{"formula": "O-site N near the a-HfO₂/a-InGa₃Zn₂O₈ interface", "case": "5.5 Å into the amorphous HfO2 from interface 1, at a site bonded to 4 Hf, Fermi level at the VBM of amorphous InGa3Zn2O8, against N2 molecules and O2 molecules", "xc": "HISS", "remark": "one site in one model; includes a wider rearrangement of the stack; not checked against measurements", "formation energy (charge +3) [eV]": -3.89, "formation energy (charge +2) [eV]": -1.19, "formation energy (charge +1) [eV]": 2.43}
{"formula": "the reaction SiIOCH3* → CH3O* + SiI* on Si-terminated HfSi(210) (axes b < c < a)", "xc": "harmonic transition-state theory on rev-vdW-DF2", "remark": "this method missed its lab check on barriers", "log10 of the forward rate constant in s⁻¹ (200 °C)": 7.7, "log10 of the forward rate constant in s⁻¹ (300 °C)": 8.7, "log10 of the forward rate constant in s⁻¹ (400 °C)": 9.4, "log10 of the backward rate constant in s⁻¹ (300 °C, per site at unit coverages)": 8.3}
{"formula": "cubic Nb (niobium)", "sg": "Im-3m", "case": "substitutional chromium dopant", "xc": "r2SCAN", "remark": "not checked against measurements", "solution energy (against bulk Cr) [eV]": 0.51}
{"formula": "reaction Ru(cymene)(chd)* → Ru(chd)* + cymene* on Ru(0001) precovered with 5.0 H per nm²", "case": "1.59 nm² cell, chd: 1,3-cyclohexadiene, cymene: p-cymene", "xc": "harmonic transition-state theory on RPBE//rev-vdW-DF2", "remark": "the search may have missed a lower arrangement of the layer; DFT didn't follow the whole path; may be too fast, as any rise to the separated fragments isn't counted; the reactant is unbound in this method, so this means little", "log10 of the forward rate constant in s⁻¹ (200 °C)": 2.5, "log10 of the forward rate constant in s⁻¹ (300 °C)": 4.3, "log10 of the forward rate constant in s⁻¹ (400 °C)": 5.6}
{"formula": "hexagonal germanium dioxide", "case": "hydrogen-nitrogen pair (Hᵢ–N_{O}), charge 0, C1 symmetry, local vibrational mode: the 3rd highest of 3, a bend or wag of H across its bond to N, in a phonon gap", "xc": "r2SCAN", "remark": "its lab check passed, but had no case like this", "isotope shift of the harmonic wavenumber (¹⁵N in place of ¹⁴N at the defect's N) [cm-1]": -7.3}
{"formula": "(001) silicon with Hf₀.₅Zr₀.₅O₂ over an interlayer of SiO₂", "case": "O atom (bonded to 3 Zr at 2.06 to 2.35 Å; 2.5 Å from the defect's centre; 3.8 Å into the amorphous Hf0.5Zr0.5O2 from the SiO2/Hf0.5Zr0.5O2 interface nearest the channel's lower face) at an O vacancy (charge +2; 2.8 Å into the amorphous Hf0.5Zr0.5O2 from the SiO2/Hf0.5Zr0.5O2 interface nearest the channel's lower face) in a stack", "xc": "PBEsol ΔSCF on HSE06 geometries", "remark": "atoms' shifts narrowly missed their lab check; one small model of the interface; atoms move off their sites; the defect has rebonded away from its first site; a final state kept from drawing electrons into an empty level; without the defect, a final state kept from drawing electrons into an empty level", "core-level O 1s binding-energy shift (relative to the same atom without the defect) [eV]": 0.19, "initial-state part of the O 1s shift (relative to the same atom without the defect) [eV]": 0.11, "final-state (screening) part of the O 1s shift (relative to the same atom without the defect) [eV]": 0.08}
{"formula": "surface reaction SiH₄_ad → SiH₃_ad + H_ad on Si-terminated MoSi₂(112) (tetragonal phase) in the presence of 6.5 coadsorbed Br per nm²", "case": "surface cell area 1.24 nm²", "xc": "harmonic transition-state theory on rev-vdW-DF2", "remark": "this method missed its lab check on clean surfaces' barriers; the surface itself rearranges; the layer has a lower arrangement that the search missed; the layer rearranges into a higher form than its reference, and a lower one may exist", "log10 of the forward rate constant in s⁻¹ (200 °C)": 5.6, "log10 of the forward rate constant in s⁻¹ (300 °C)": 6.6, "log10 of the forward rate constant in s⁻¹ (400 °C)": 7.3}
{"formula": "bare Rh(111) surface", "case": "ordered monolayer of the phosphonic acid C6H7O3P (R-PO(OH)2 → RPO3H* + ½ H2, R = phenyl)", "xc": "r2SCAN+rVV10 on rev-vdW-DF2 geometries", "remark": "not checked against measurements; a small difference, which magnifies errors", "reaction energy per added molecule (on going from 3.22 to 4.02 per nm², negative if favourable) [eV]": -2.6, "reaction energy per added molecule (on going from 4.02 to 4.60 per nm², negative if favourable) [eV]": -1.9}
{"formula": "Pd2Si", "sg": "P-62m", "case": "Fe2P-type structure, in shear on (0001) along [-12-10], other stresses relaxed", "xc": "r2SCAN", "distance between the Pd-Si neighbours that the load stretches most (at 14% shear strain) [Å]": 3.099, "distance between the Pd-Si neighbours that the load stretches most (at 15.4% shear strain) [Å]": 3.153, "distance between the Pd-Si neighbours that the load stretches most (at 17.5% shear strain) [Å]": 3.234, "distance between the Pd-Si neighbours that the load stretches most (at 21% shear strain) [Å]": 3.359}
{"formula": "corundum (alumina)", "case": "vacancy-gallium pair (Vac_{O}–Ga_{Al}), total magnetization (μB): 0 for q = +2, 1 for q = +1, metastable minimum for q = +2", "xc": "HISS", "remark": "one charge is never the lowest (negative U); this method missed its lab check", "transition level above valence band (+2/+1) [eV]": 3.90, "transition level below conduction band (+2/+1) [eV]": 5.55}
{"formula": "monoclinic ZrO2", "sg": "P21/c", "case": "Al on Zr's site next to N on O's site, charge +2, at a 3-fold site of O, C1 symmetry, local vibrational mode: the only one", "xc": "RPBE at r2SCAN's lattice", "remark": "its lab check passed, but had no case like this", "harmonic wavenumber [cm-1]": 956}
{"formula": "ferroelectric LiTaO3", "sg": "R3c", "case": "P on Ta's site", "xc": "r2SCAN", "distance from the P atom to its nearest neighbour, O (charge +4) [Å]": 1.51, "displacement of the P atom from the lattice site (charge +4) [Å]": 0.69, "distance from the P atom to its nearest neighbour, O (charge +2) [Å]": 1.52, "displacement of the P atom from the lattice site (charge +2) [Å]": 0.70, "distance from the P atom to its nearest neighbour, O (charge 0) [Å]": 1.54, "displacement of the P atom from the lattice site (charge 0) [Å]": 0.51}
{"formula": "cubic ordered In₀.₂₅Al₀.₇₅P", "sg": "P-43m", "case": "substitutional silicon impurity at the phosphorus site, chemically ordered alloy, growth conditions giving the lowest formation energy, Δμ(Si) = 0 eV, Δμ(P) = -0.76 eV with respect to elemental Si and P", "xc": "r2SCAN with HSE06 band edges", "remark": "not checked against measurements", "formation energy with Fermi level at valence band top (charge +3) [eV]": 2.22, "formation energy with Fermi level at valence band top (charge +1) [eV]": 1.79, "formation energy with Fermi level at valence band top (charge 0) [eV]": 2.01, "formation energy with Fermi level at valence band top (charge -1) [eV]": 2.78, "formation energy with Fermi level in mid gap [eV]": 1.58}
{"formula": "bare InP(111)A-(2×2)", "case": "reaction PH2C(CH3)3(g) → PHC(CH3)3* + H* (dissociative adsorption; PHC(CH3)3 goes to the In atom and H to the P atom) at two bonded surface atoms (bare In and bare P), 1.80 nm² surface cell", "xc": "rev-vdW-DF2//r2SCAN+rVV10", "remark": "not checked against measurements", "adsorption energy before reaction (negative if bound) [eV]": -0.71, "reaction energy (from the separated reactants to the product) [eV]": -0.55}
{"formula": "ferroelectric ZrO₂ (space group Pca2_1) doped with aluminum at 12.5% of the cation sites in clusters of neighboring atoms and compensated by vacancies at 3.12% of the oxygen sites", "case": "at zero stress, Zr₂₈Al₄O₆₂ supercell without domain walls, tensor axes: 1 long axis, 3 along P (P = 0 in fluorite)", "xc": "HSE06", "remark": "not checked against measurements", "piezoelectric constant d33,f of a clamped film (along c) [pm/V]": -8.08}
{"formula": "O vacancy near the interface of a SiO₂ layer on the polar faces of Al₀.₂₅Ga₀.₇₅N", "case": "1.0 Å into amorphous SiO₂ from interface 1 (metal-polar Al₀.₂₅Ga₀.₇₅N(0001)/SiO₂)", "xc": "HSE06", "remark": "one site in one model; shallow levels aren't counted; includes a wider rearrangement of the stack", "stable charge with the Fermi level at the VBM of Al0.25Ga0.75N [e]": 2}